Calculated properties

Calculations on CaCuO2Br [Cmcm] with r2SCAN+rVV10 yield a magnetic moment of 0.00 μB/atom.
Calculations on La3YN4 [P4/mmm] with DFT (r2SCAN) yield a magnetic moment of 0.00 μB/atom.
Calculations on Mn3Br5 [Pm] with PBE+U (remark: the magnetic order is undecided) yield a magnetic moment of 0.62 μB/atom.
Calculations on EuYBrF4 [Pmma] with DFT (r2SCAN) (remark: the magnetic order is undecided) yield a magnetic moment of 1.00 μB/atom.
With DFT (r2SCAN), we obtain for K3Co2F7 [I4/mmm] a magnetic moment of 0.00 μB/atom.
With DFT (r2SCAN), we obtain for Heusler Ni₂CuSb a magnetic moment of 0.00 μB/atom.
With DFT (r2SCAN), we obtain for Pb₂Th₅O₁₁F₂ [Imm2] a magnetic moment of 0.00 μB/atom.
With DFT (r2SCAN), we obtain for hilgardite-1A (Ca2B5O9Cl·H2O) [P1] a magnetic moment of 0.00 μB/atom.
Calculations on RbTl₃Br₄ [P3m1] with DFT (r2SCAN) yield a magnetic moment of 0.00 μB/atom.
With DFT (r2SCAN), we obtain for RbHoCl₄ [P2/c] (remark: 4f moments left out) a magnetic moment of 0.00 μB/atom.
Calculations on GdCuGa₃ [I4mm] with DFT (r2SCAN) (remark: the magnetic order is undecided) yield a magnetic moment of 1.42 μB/atom.
With r2SCAN+rVV10, we obtain for Li₆BiH₂I [P6₃/mmc] a magnetic moment of 0.00 μB/atom.
With DFT (r2SCAN), we obtain for KNi₂S₂ [I4/mmm] (remark: the magnetic order is undecided) a magnetic moment of 0.56 μB/atom.
With r2SCAN+rVV10, we obtain for Ca₂ZrCl₈ [P2₁/c] a magnetic moment of 0.00 μB/atom.
With DFT (r2SCAN), we obtain for RbK₃Pt₂C₄ [P6₃mc] a magnetic moment of 0.00 μB/atom.
Calculations on SrGe2 [Cmcm] with DFT (r2SCAN) yield a magnetic moment of 0.00 μB/atom.
Calculations on Ta₃NiB₄H [Pmmm] with DFT (r2SCAN) yield a magnetic moment of 0.00 μB/atom.
Calculations on WIrBeB3 [Pmc21] with DFT (r2SCAN) yield a magnetic moment of 0.00 μB/atom.
Calculations on Li3BiS3 [R-3] with DFT (r2SCAN) yield a magnetic moment of 0.00 μB/atom.
With DFT (r2SCAN), we obtain for MgIr₂P₂ [P3₁21] a magnetic moment of 0.00 μB/atom.
Calculations on In₂AlRhS₆ [R3] with r2SCANh yield a magnetic moment of 0.00 μB/atom.
With r2SCAN+rVV10, we obtain for Ag2InGaS4 [I-4] a magnetic moment of 0.00 μB/atom.
With DFT (PBE), we obtain for NbReSi [Pnma] a magnetic moment of 0.00 μB/atom.
Calculations on Ra₂AgO₃ [Immm] with DFT (r2SCAN) yield a magnetic moment of 0.00 μB/atom.
With DFT (r2SCAN), we obtain for Eu₄As₂O [I4/mmm] a magnetic moment of 4.00 μB/atom.
With DFT (PBE), we obtain for Sr₂PdO₃ [Immm] a magnetic moment of 0.00 μB/atom.
With DFT (PBE), we obtain for C15 HfFe₂ [Fd-3m] a magnetic moment of 1.07 μB/atom. In the lab, HfFe2 (Fd-3m) shows a saturation moment per atom of 0.973 μB (MgCu2 type).
With hybrid DFT (HSE06), we obtain for Ag₃F₂ [P6₃/mcm] a magnetic moment of 0.00 μB/atom.
Calculations on Ba₂Mg₄PtHg₃ [P4mm] with DFT (r2SCAN) yield a magnetic moment of 0.00 μB/atom.
With DFT (r2SCAN), we obtain for Sr₂FeNbO₆ [C2/m] a magnetic moment of 0.00 μB/atom.
With DFT (r2SCAN), we obtain for MoCoSi [Cmcm] a magnetic moment of 0.00 μB/atom.
With r2SCAN+rVV10, we obtain for Ba₂ThAs₂ [R-3m] a magnetic moment of 0.00 μB/atom.